Simulation summary

HISS predicts that F-decorated O vacancy near the interface of amorphous HfO2 on amorphous Al2O3 (in the amorphous Al2O3, 1.9 Å away from interface 1) (remark: one site in one model; shallow levels aren't counted) has a stable charge across the gap of amorphous HfO2 of 1 e.